bcc Mo Σ13(510)[001] symmetric tilt GB with Zn solute, substituting for Mo, 3.95 solute atoms per nm² by r2SCAN (remark: the solute changed the boundary's structure) → smallest distance between an zinc atom and any molybdenum atom 2.57 angstrom, minimum Zn-Zn distance 3.15 angstrom, Bader charge of the Zn solute -0.47 e, grain boundary expansion relative to the clean boundary, measured along the boundary normal -0.20 angstrom